Calculated properties

| Compound | Space group | System | Functional | Result |
|---|---|---|---|---|
| H3Se2 | P1, #1 | - | HSE06+D3(BJ) | electron band mass 0.47 m0 |
| Cu4ZnCdGe2S2Se6 | Cm, #8 | pressure: 4.5 GPa | HSE | average volume per atom 21 Å³/atom |